Relaxed structures from a DFT study of the ligand transfer F* + BCl3 → Cl* + BFCl2, which hands Cl to a top Al atom (originally bonded to 5 F; already with 2 Cl in place of as many F) on α-AlF3(01-12) at its fivefold site

They can include metastable forms and reference structures, such as a clean host or a free molecule. Learned potentials proposed many of the starting structures, and made any amorphous part.

A slab (Al48Cl2F142), relaxed in r2SCAN+rVV10 with the first 56 atoms held:
192
Lattice="13.872 0 0 0.5614 13.8607 0 0 0 25" pbc="T T F"
F 6.68 0.451 6
F 13.616 0.451 6.001
F 3.353 3.916 6
F 10.285 3.914 6.001
F 6.958 7.379 6.001
F 13.898 7.383 6
F 3.633 10.847 6
F 10.57 10.849 6.001
F 1.965 0.369 7.363
F 8.901 0.369 7.363
F 3.991 1.794 7.396
F 10.927 1.794 7.397
F 5.574 3.834 7.363
F 12.509 3.834 7.362
F 0.663 5.26 7.395
F 7.6 5.259 7.396
F 2.246 7.3 7.363
F 9.181 7.299 7.362
F 4.272 8.725 7.396
F 11.207 8.725 7.395
F 5.854 10.765 7.363
F 12.791 10.765 7.363
F 0.944 12.19 7.396
F 7.88 12.19 7.396
Al 0.153 0.141 7.579
Al 7.089 0.141 7.579
Al 3.762 3.606 7.579
Al 10.697 3.606 7.58
Al 0.434 7.072 7.579
Al 7.37 7.071 7.579
Al 4.042 10.536 7.579
Al 10.978 10.537 7.579
Al 3.605 0.18 7.966
Al 10.541 0.18 7.967
Al 0.277 3.646 7.966
Al 7.214 3.645 7.967
Al 3.886 7.111 7.966
Al 10.822 7.111 7.965
Al 0.559 10.576 7.966
Al 7.494 10.576 7.966
F 6.93 1.913 8.076
F 13.866 1.913 8.076
F 2.002 3.298 8.083
F 8.938 3.297 8.086
F 3.603 5.378 8.076
F 10.539 5.378 8.075
F 5.611 6.763 8.085
F 12.546 6.763 8.082
F 7.211 8.843 8.075
F 14.147 8.843 8.077
F 2.283 10.227 8.084
F 9.219 10.228 8.083
F 3.883 12.308 8.076
F 10.819 12.308 8.077
F 5.891 13.693 8.084
F 12.827 13.693 8.084
F 4.152 3.34 9.42
F 0.816 6.8 9.421
F 7.744 6.809 9.429
F 4.421 10.272 9.424
F 11.357 10.272 9.418
F 1.1 13.719 9.41
F 8.027 13.742 9.427
F 11.044 3.369 9.462
F 3.298 0.603 9.617
F 10.226 0.597 9.615
F 6.924 4.062 9.628
F 13.823 4.088 9.598
F 3.574 7.532 9.617
F 10.51 7.507 9.62
F 7.178 10.999 9.615
F 14.116 10.992 9.615
F 0.685 2.004 10.838
F 2.133 4.067 10.804
F 5.459 0.605 10.889
F 12.396 0.586 10.866
F 7.608 2.023 10.914
F 4.276 5.482 10.899
F 5.734 7.533 10.882
F 12.676 7.52 10.867
F 0.943 8.935 10.887
F 7.88 8.951 10.892
F 2.409 10.986 10.875
F 9.342 11.005 10.87
F 4.561 12.416 10.891
F 11.501 12.411 10.878
F 9.066 4.074 10.953
F 11.209 5.471 10.99
Al 0.277 0.268 11.116
Al 7.214 0.279 11.145
Al 3.872 3.745 11.135
Al 0.55 7.195 11.137
Al 7.486 7.21 11.149
Al 4.162 10.675 11.14
Al 11.095 10.679 11.133
Al 10.812 3.73 11.232
Al 0.425 3.734 11.302
Al 0.694 10.666 11.346
Al 3.747 0.285 11.358
Al 10.682 0.275 11.351
Al 7.352 3.751 11.386
Al 4.023 7.212 11.354
Al 10.958 7.219 11.356
Al 7.632 10.681 11.351
F 3.486 2.048 11.612
F 10.421 2.019 11.621
F 5.588 3.425 11.613
F 12.555 3.369 11.564
F 7.09 5.516 11.628
F 14.051 5.492 11.611
F 2.27 6.884 11.611
F 9.201 6.9 11.622
F 3.774 8.975 11.619
F 10.698 8.988 11.587
F 12.811 10.349 11.61
F 5.878 10.353 11.615
F 7.375 12.442 11.613
F 14.324 12.43 11.604
F 2.555 13.812 11.608
F 9.489 13.802 11.614
F 13.848 0.739 12.84
F 6.914 0.737 12.88
F 3.47 4.2 12.872
F 14.115 7.633 12.887
F 7.162 7.67 12.889
F 3.853 11.147 12.874
F 10.787 11.154 12.868
F 0.946 3.471 12.994
F 10.501 4.078 13.01
F 4.129 0.044 13.087
F 11.064 0.016 13.078
F 7.742 3.511 13.126
F 4.409 6.935 13.076
F 11.378 7.042 13.06
F 1.083 10.371 13.059
F 8.03 10.415 13.07
F 12.772 4.223 13.902
F 5.618 4.133 14.193
F 1.253 12.515 14.305
F 11.374 2.134 14.416
F 2.384 7.556 14.377
F 9.313 7.575 14.386
F 4.542 9.08 14.4
F 11.474 9.127 14.415
F 6.013 11.034 14.401
F 12.951 11.052 14.41
F 8.173 12.563 14.402
Al 0.392 0.376 14.476
Al 7.315 0.435 14.533
F 2.126 0.605 14.459
F 9.059 0.694 14.494
F 4.173 2.179 14.505
Al 3.897 3.91 14.527
F 7.813 5.624 14.515
Al 0.646 7.388 14.547
Al 7.574 7.371 14.543
Al 4.272 10.815 14.519
Al 11.201 10.857 14.521
F 0.899 5.624 14.624
Al 0.456 3.848 14.749
Al 11.186 3.907 14.684
Al 10.865 0.434 14.923
Al 7.289 3.901 14.932
Al 4.146 7.344 14.908
Al 11.088 7.393 14.893
Al 0.849 10.816 14.89
Al 7.778 10.819 14.909
Al 3.888 0.389 14.952
F 0.267 2.061 14.981
F 10.902 5.623 14.997
F 12.672 0.045 15.088
F 5.681 0.08 15.096
F 7.052 2.081 15.085
F 5.937 7.07 15.12
F 12.898 7.128 15.131
F 7.47 9.018 15.144
F 2.645 10.492 15.086
F 9.574 10.525 15.101
F 4.148 12.45 15.138
F 11.078 12.492 15.122
F 2.235 3.637 15.177
F 3.827 5.541 15.151
F 0.559 9.03 15.152
Cl 9.368 3.514 15.927
F 6.619 4.275 16.42
F 3.597 0.767 16.542
F 10.646 0.779 16.529
F 3.798 7.771 16.476
F 10.752 7.788 16.473
F 0.582 11.303 16.456
F 7.469 11.253 16.483
Cl 12.959 4.03 16.55

A slab (Al48BCl5F142), relaxed in r2SCAN+rVV10 with the first 56 atoms held:
196
Lattice="13.872 0 0 0.5614 13.8607 0 0 0 25" pbc="T T F"
F 6.68 0.451 6
F 13.616 0.451 6.001
F 3.353 3.916 6
F 10.285 3.914 6.001
F 6.958 7.379 6.001
F 13.898 7.383 6
F 3.633 10.847 6
F 10.57 10.849 6
F 1.965 0.369 7.363
F 8.901 0.369 7.363
F 3.991 1.794 7.396
F 10.927 1.794 7.397
F 5.574 3.834 7.363
F 12.509 3.834 7.362
F 0.663 5.26 7.395
F 7.6 5.259 7.396
F 2.246 7.3 7.363
F 9.181 7.299 7.362
F 4.272 8.725 7.396
F 11.207 8.725 7.395
F 5.854 10.765 7.363
F 12.791 10.765 7.363
F 0.944 12.19 7.396
F 7.88 12.19 7.396
Al 0.153 0.141 7.579
Al 7.089 0.141 7.579
Al 3.762 3.606 7.579
Al 10.697 3.606 7.58
Al 0.434 7.072 7.579
Al 7.37 7.071 7.579
Al 4.042 10.536 7.579
Al 10.978 10.537 7.579
Al 3.605 0.18 7.966
Al 10.541 0.18 7.967
Al 0.277 3.646 7.966
Al 7.214 3.645 7.967
Al 3.886 7.111 7.966
Al 10.822 7.111 7.965
Al 0.559 10.576 7.966
Al 7.494 10.576 7.966
F 6.93 1.913 8.076
F 13.866 1.913 8.076
F 2.002 3.298 8.083
F 8.938 3.297 8.086
F 3.603 5.378 8.076
F 10.539 5.378 8.075
F 5.611 6.763 8.085
F 12.546 6.763 8.082
F 7.211 8.843 8.075
F 14.147 8.843 8.077
F 2.283 10.227 8.084
F 9.219 10.228 8.083
F 3.883 12.308 8.076
F 10.819 12.308 8.077
F 5.891 13.693 8.084
F 12.827 13.693 8.084
F 4.148 3.341 9.418
F 0.822 6.799 9.417
F 4.418 10.274 9.425
F 11.359 10.27 9.417
F 1.097 13.719 9.411
F 8.027 13.739 9.421
F 11.047 3.365 9.459
F 7.73 6.83 9.47
F 3.292 0.603 9.616
F 10.226 0.595 9.616
F 6.922 4.067 9.623
F 13.818 4.09 9.597
F 3.595 7.533 9.622
F 10.502 7.52 9.61
F 7.178 10.987 9.615
F 14.11 10.993 9.613
F 0.68 2.006 10.838
F 2.128 4.069 10.8
F 12.682 7.522 10.844
F 5.452 0.609 10.882
F 12.392 0.584 10.869
F 7.608 2.02 10.886
F 9.07 4.071 10.943
F 4.277 5.484 10.903
F 0.942 8.935 10.889
F 7.883 8.947 10.942
F 2.403 10.989 10.867
F 9.345 11.003 10.866
F 4.552 12.419 10.892
F 11.497 12.408 10.887
F 11.223 5.47 10.977
F 5.746 7.542 10.958
Al 0.273 0.269 11.116
Al 7.208 0.283 11.136
Al 3.871 3.747 11.133
Al 0.556 7.195 11.131
Al 4.156 10.676 11.141
Al 11.092 10.676 11.13
Al 10.81 3.728 11.225
Al 7.497 7.208 11.234
Al 0.423 3.736 11.299
Al 10.964 7.217 11.32
Al 0.692 10.669 11.342
Al 3.743 0.288 11.357
Al 10.676 0.274 11.353
Al 7.35 3.746 11.375
Al 4.029 7.216 11.366
Al 7.627 10.683 11.35
F 10.422 2.019 11.624
F 3.477 2.051 11.609
F 5.584 3.416 11.601
F 12.553 3.371 11.566
F 7.095 5.499 11.64
F 14.047 5.496 11.608
F 2.268 6.886 11.609
F 9.234 6.882 11.634
F 3.762 8.979 11.62
F 10.707 8.98 11.588
F 12.81 10.345 11.605
F 5.869 10.362 11.614
F 7.368 12.449 11.595
F 14.319 12.431 11.606
F 2.549 13.815 11.609
F 9.484 13.804 11.612
F 13.843 0.742 12.841
F 6.909 0.753 12.867
F 3.457 4.2 12.867
F 14.103 7.628 12.889
F 3.825 11.15 12.871
F 10.793 11.121 12.875
F 0.937 3.477 12.994
F 10.502 4.089 13.005
F 11.439 7.058 13.027
F 7.258 7.62 12.995
F 4.119 0.047 13.088
F 11.056 0.008 13.08
F 7.745 3.459 13.1
F 4.387 6.936 13.087
F 1.077 10.37 13.058
F 8.034 10.455 13.056
F 12.766 4.236 13.904
F 5.611 4.131 14.155
F 1.242 12.517 14.31
F 11.38 2.132 14.395
F 7.83 5.582 14.403
F 2.381 7.563 14.374
F 9.396 7.628 14.394
F 4.535 9.094 14.42
F 12.936 11.045 14.386
F 5.991 11.076 14.351
F 8.174 12.588 14.367
Al 0.386 0.381 14.476
Al 7.311 0.451 14.521
F 2.118 0.609 14.467
F 9.061 0.707 14.495
F 4.164 2.183 14.501
Al 3.897 3.914 14.519
Al 0.656 7.392 14.544
Al 4.26 10.826 14.514
Al 11.187 10.88 14.537
F 0.883 5.633 14.638
F 11.47 9.125 14.576
Al 0.453 3.848 14.748
Al 11.18 3.893 14.677
Al 7.634 7.34 14.748
Al 11.116 7.363 14.781
Al 10.861 0.444 14.922
Al 7.287 3.914 14.886
Al 4.156 7.345 14.913
Al 0.839 10.819 14.882
Al 7.748 10.848 14.878
Al 3.886 0.394 14.953
F 0.255 2.066 14.982
F 10.9 5.632 14.983
F 12.667 0.048 15.088
F 5.677 0.09 15.086
F 7.052 2.092 15.079
F 5.915 7.05 15.111
F 12.884 7.138 15.144
F 0.542 9.027 15.148
F 7.445 9.079 15.081
F 2.629 10.502 15.09
F 9.554 10.557 15.075
F 4.132 12.458 15.146
F 11.08 12.505 15.141
F 2.225 3.641 15.171
F 3.816 5.536 15.154
Cl 9.374 3.517 15.916
F 6.612 4.285 16.373
F 0.532 11.286 16.448
F 7.426 11.328 16.439
F 3.603 0.781 16.543
F 10.656 0.803 16.527
Cl 12.94 4.037 16.547
F 10.812 7.635 16.536
F 3.771 7.764 16.477
Cl 8.191 6.9 17.002
B 9.832 7.722 17.693
Cl 9.585 9.449 18.04
Cl 10.442 6.67 18.985

A slab (Al48BCl5F142), relaxed in r2SCAN+rVV10 with the first 56 atoms held:
196
Lattice="13.872 0 0 0.5614 13.8607 0 0 0 25" pbc="T T F"
F 6.68 0.451 6
F 13.616 0.451 6.001
F 3.353 3.916 6
F 10.285 3.914 6.001
F 6.958 7.379 6.001
F 13.898 7.383 6
F 3.633 10.847 6
F 10.57 10.849 6
F 1.965 0.369 7.363
F 8.901 0.369 7.363
F 3.991 1.794 7.396
F 10.927 1.794 7.397
F 5.574 3.834 7.363
F 12.509 3.834 7.362
F 0.663 5.26 7.395
F 7.6 5.259 7.396
F 2.246 7.3 7.363
F 9.181 7.299 7.362
F 4.272 8.725 7.396
F 11.207 8.725 7.395
F 5.854 10.765 7.363
F 12.791 10.765 7.363
F 0.944 12.19 7.396
F 7.88 12.19 7.396
Al 0.153 0.141 7.579
Al 7.089 0.141 7.579
Al 3.762 3.606 7.579
Al 10.697 3.606 7.58
Al 0.434 7.072 7.579
Al 7.37 7.071 7.579
Al 4.042 10.536 7.579
Al 10.978 10.537 7.579
Al 3.605 0.18 7.966
Al 10.541 0.18 7.967
Al 0.277 3.646 7.966
Al 7.214 3.645 7.967
Al 3.886 7.111 7.966
Al 10.822 7.111 7.965
Al 0.559 10.576 7.966
Al 7.494 10.576 7.966
F 6.93 1.913 8.076
F 13.866 1.913 8.076
F 2.002 3.298 8.083
F 8.938 3.297 8.086
F 3.603 5.378 8.076
F 10.539 5.378 8.075
F 5.611 6.763 8.085
F 12.546 6.763 8.082
F 7.211 8.843 8.075
F 14.147 8.843 8.077
F 2.283 10.227 8.084
F 9.219 10.228 8.083
F 3.883 12.308 8.076
F 10.819 12.308 8.077
F 5.891 13.693 8.084
F 12.827 13.693 8.084
F 4.152 3.34 9.418
F 0.815 6.796 9.417
F 7.746 6.812 9.429
F 4.424 10.264 9.422
F 11.356 10.273 9.42
F 1.078 13.735 9.449
F 8.029 13.74 9.419
F 11.043 3.373 9.46
F 3.297 0.604 9.614
F 10.243 0.605 9.614
F 6.92 4.067 9.626
F 13.825 4.071 9.603
F 3.57 7.536 9.615
F 10.508 7.515 9.618
F 7.184 10.997 9.617
F 14.106 10.998 9.607
F 2.129 4.061 10.801
F 5.459 0.606 10.866
F 12.405 0.587 10.936
F 0.681 1.995 10.908
F 7.604 2.028 10.905
F 9.061 4.084 10.948
F 4.273 5.483 10.892
F 5.734 7.536 10.876
F 12.676 7.525 10.866
F 0.944 8.929 10.869
F 7.883 8.954 10.894
F 2.409 10.973 10.874
F 9.349 11.012 10.89
F 4.572 12.406 10.875
F 11.502 12.411 10.875
F 11.207 5.478 10.979
Al 7.209 0.283 11.134
Al 3.868 3.741 11.133
Al 0.549 7.189 11.131
Al 7.485 7.212 11.147
Al 4.169 10.673 11.134
Al 11.1 10.682 11.137
Al 0.284 0.258 11.2
Al 10.807 3.737 11.229
Al 3.752 0.28 11.349
Al 10.676 0.283 11.346
Al 0.422 3.73 11.313
Al 4.024 7.211 11.348
Al 0.691 10.657 11.315
Al 7.348 3.755 11.384
Al 10.955 7.222 11.351
Al 7.636 10.685 11.354
F 3.489 2.044 11.612
F 10.407 2.03 11.614
F 5.585 3.429 11.612
F 12.547 3.381 11.572
F 7.086 5.521 11.627
F 14.047 5.496 11.605
F 2.269 6.886 11.61
F 9.199 6.904 11.623
F 3.776 8.975 11.619
F 10.696 8.991 11.588
F 12.817 10.335 11.606
F 5.881 10.35 11.62
F 7.37 12.443 11.61
F 14.327 12.397 11.624
F 2.577 13.779 11.601
F 9.479 13.803 11.589
F 0.051 0.637 12.949
F 6.901 0.74 12.865
F 3.467 4.215 12.863
F 14.116 7.639 12.887
F 7.157 7.676 12.887
F 3.844 11.148 12.87
F 10.843 11.148 12.886
F 0.951 3.505 13.002
F 10.494 4.105 13.003
F 1.054 10.316 13.045
F 4.161 0.017 13.066
F 11.008 0.018 13.061
F 7.737 3.515 13.123
F 4.414 6.94 13.072
F 11.379 7.043 13.055
F 8.046 10.421 13.073
F 12.77 4.253 13.907
F 5.614 4.153 14.191
F 2.157 0.586 14.4
F 9.035 0.732 14.448
F 4.182 2.184 14.439
F 11.355 2.159 14.39
F 2.383 7.571 14.353
F 9.311 7.587 14.384
F 4.56 9.089 14.397
F 11.485 9.135 14.392
F 6.028 11.054 14.374
F 1.226 12.433 14.351
F 8.19 12.569 14.41
Al 7.304 0.444 14.518
Al 3.894 3.91 14.515
F 7.809 5.633 14.508
Al 0.652 7.368 14.541
Al 7.571 7.377 14.539
Al 4.297 10.825 14.506
F 0.912 5.623 14.645
Al 11.19 10.861 14.556
F 12.972 11.033 14.62
Al 0.417 0.333 14.696
Al 11.18 3.92 14.675
Al 0.452 3.841 14.752
Al 0.888 10.754 14.803
Al 3.889 0.399 14.916
Al 10.829 0.456 14.884
Al 7.282 3.906 14.93
Al 4.149 7.345 14.897
Al 11.086 7.401 14.879
Al 7.782 10.827 14.907
F 12.578 0.016 14.988
F 0.25 2.083 14.959
F 10.9 5.638 15.003
F 5.68 0.064 15.07
F 7.03 2.088 15.081
F 3.816 5.548 15.14
F 5.934 7.074 15.125
F 12.904 7.142 15.124
F 7.46 9.024 15.136
F 2.655 10.467 15.067
F 9.571 10.502 15.122
F 4.146 12.443 15.15
F 11.013 12.506 15.086
F 2.242 3.632 15.181
F 0.58 9.022 15.185
Cl 9.358 3.534 15.92
F 6.613 4.286 16.417
F 3.674 0.831 16.505
F 10.579 0.818 16.484
F 3.772 7.788 16.456
F 10.767 7.817 16.459
F 7.453 11.249 16.479
Cl 12.952 4.039 16.554
F 0.785 11.15 16.557
Cl 1.386 13.793 16.98
B 0.548 12.151 17.671
Cl 12.661 12.329 17.856
Cl 1.498 11.636 19.074

A slab (Al48Cl3F141), relaxed in r2SCAN+rVV10 with the first 56 atoms held:
192
Lattice="13.872 0 0 0.5614 13.8607 0 0 0 25" pbc="T T F"
F 6.68 0.451 6
F 13.616 0.451 6.001
F 3.353 3.916 6
F 10.285 3.914 6.001
F 6.958 7.379 6.001
F 13.898 7.383 6
F 3.633 10.847 6
F 10.57 10.849 6.001
F 1.965 0.369 7.363
F 8.901 0.369 7.363
F 3.991 1.794 7.396
F 10.927 1.794 7.397
F 5.574 3.834 7.363
F 12.509 3.834 7.362
F 0.663 5.26 7.395
F 7.6 5.259 7.396
F 2.246 7.3 7.363
F 9.181 7.299 7.362
F 4.272 8.725 7.396
F 11.207 8.725 7.395
F 5.854 10.765 7.363
F 12.791 10.765 7.363
F 0.944 12.19 7.396
F 7.88 12.19 7.396
Al 0.153 0.141 7.579
Al 7.089 0.141 7.579
Al 3.762 3.606 7.579
Al 10.697 3.606 7.58
Al 0.434 7.072 7.579
Al 7.37 7.071 7.579
Al 4.042 10.536 7.579
Al 10.978 10.537 7.579
Al 3.605 0.18 7.966
Al 10.541 0.18 7.967
Al 0.277 3.646 7.966
Al 7.214 3.645 7.967
Al 3.886 7.111 7.966
Al 10.822 7.111 7.965
Al 0.559 10.576 7.966
Al 7.494 10.576 7.966
F 6.93 1.913 8.076
F 13.866 1.913 8.076
F 2.002 3.298 8.083
F 8.938 3.297 8.086
F 3.603 5.378 8.076
F 10.539 5.378 8.075
F 5.611 6.763 8.085
F 12.546 6.763 8.082
F 7.211 8.843 8.075
F 14.147 8.843 8.077
F 2.283 10.227 8.084
F 9.219 10.228 8.083
F 3.883 12.308 8.076
F 10.819 12.308 8.077
F 5.891 13.693 8.084
F 12.827 13.693 8.084
F 4.144 3.34 9.419
F 11.068 3.35 9.44
F 0.817 6.803 9.42
F 7.746 6.805 9.427
F 4.421 10.272 9.424
F 11.357 10.269 9.419
F 1.093 13.733 9.422
F 8.03 13.738 9.422
F 3.294 0.602 9.616
F 10.228 0.603 9.615
F 6.916 4.064 9.623
F 13.822 4.067 9.614
F 3.579 7.532 9.617
F 10.508 7.523 9.615
F 7.181 10.995 9.615
F 14.119 11.001 9.615
F 2.123 4.061 10.838
F 5.459 0.601 10.876
F 12.392 0.593 10.886
F 0.664 2.015 10.873
F 7.61 2.017 10.905
F 9.067 4.065 10.904
F 4.278 5.48 10.889
F 11.207 5.473 10.93
F 5.74 7.526 10.886
F 12.678 7.528 10.86
F 0.952 8.947 10.877
F 7.883 8.943 10.89
F 2.413 10.996 10.876
F 9.345 10.996 10.875
F 4.561 12.414 10.889
F 11.496 12.41 10.872
Al 0.275 0.276 11.138
Al 7.209 0.273 11.138
Al 3.872 3.743 11.133
Al 0.555 7.207 11.137
Al 7.491 7.203 11.147
Al 4.163 10.673 11.141
Al 11.099 10.675 11.136
Al 10.813 3.734 11.173
Al 0.418 3.745 11.347
Al 10.964 7.217 11.346
Al 0.699 10.675 11.349
Al 3.746 0.283 11.353
Al 10.678 0.273 11.35
Al 7.355 3.744 11.372
Al 4.026 7.21 11.356
Al 7.633 10.673 11.351
F 3.491 2.045 11.608
F 10.427 2.031 11.615
F 5.596 3.415 11.601
F 12.534 3.42 11.628
F 7.103 5.505 11.627
F 14.041 5.508 11.612
F 2.272 6.886 11.609
F 9.209 6.888 11.611
F 3.775 8.974 11.615
F 10.706 8.98 11.598
F 5.879 10.349 11.611
F 12.817 10.35 11.608
F 7.378 12.435 11.608
F 14.321 12.439 11.614
F 2.555 13.816 11.611
F 9.485 13.806 11.608
F 6.905 0.729 12.87
F 13.851 0.746 12.871
F 10.476 4.144 12.941
F 3.492 4.198 12.858
F 7.181 7.652 12.89
F 14.127 7.677 12.873
F 3.858 11.14 12.876
F 10.796 11.145 12.87
F 11.387 6.987 13.047
F 4.139 0.035 13.077
F 0.839 3.47 13.057
F 7.791 3.505 13.11
F 4.414 6.935 13.075
F 1.093 10.403 13.065
F 8.021 10.398 13.067
F 11.603 13.851 13.073
F 5.669 4.171 14.109
F 12.714 4.084 14.345
F 9.341 7.557 14.342
F 2.133 0.648 14.427
F 11.235 2.118 14.361
F 0.936 5.613 14.397
F 2.406 7.558 14.417
F 4.546 9.077 14.402
F 11.487 9.091 14.389
F 6.013 11.025 14.422
F 12.952 11.039 14.41
F 1.25 12.54 14.388
F 8.164 12.541 14.378
Al 0.394 0.413 14.517
Al 7.298 0.411 14.522
F 9.038 0.659 14.499
F 4.282 2.171 14.464
Al 3.97 3.904 14.499
F 7.853 5.607 14.536
Al 0.665 7.359 14.526
Al 7.601 7.36 14.544
Al 4.269 10.813 14.526
Al 11.209 10.829 14.522
Al 10.996 3.869 14.582
Al 3.891 0.401 14.93
Al 10.84 0.398 14.917
Al 0.566 3.868 14.911
Al 7.278 3.89 14.909
Al 4.168 7.336 14.919
Al 11.104 7.362 14.889
Al 0.847 10.804 14.907
Al 7.783 10.805 14.908
F 7.055 2.075 15.049
F 10.878 5.58 15.013
F 5.682 0.058 15.102
F 12.643 0.072 15.069
F 0.259 2.065 15.113
F 2.351 3.573 15.106
F 3.875 5.529 15.142
F 5.964 7.055 15.106
F 12.907 7.07 15.093
F 0.549 9.007 15.127
F 7.494 9.002 15.145
F 2.644 10.489 15.099
F 9.579 10.503 15.08
F 4.138 12.46 15.122
F 11.077 12.465 15.131
Cl 9.341 3.501 15.975
F 6.561 4.234 16.381
F 3.596 0.798 16.513
F 10.629 0.783 16.516
F 3.865 7.765 16.494
F 0.553 11.243 16.48
F 7.499 11.249 16.482
Cl 13.985 4.399 16.936
Cl 10.654 7.861 16.921
